formula  space group  functional  thermal expansion at 300 K (a) [ppm/K]  thermal expansion at 300 K (b) [ppm/K]  thermal expansion at 300 K (c) [ppm/K]
BaRh2P2  I4/mmm, tetragonal  r2SCAN  17.3  17.3  4.3